DFT results

rhombohedral perovskite CuLaO3, -2% [0001] uniaxial strain; revTPSS; calculated band gap 0.0 eV
PtNi2IrSc2 [P-1]; HSE06; calculated band gap 0.0 eV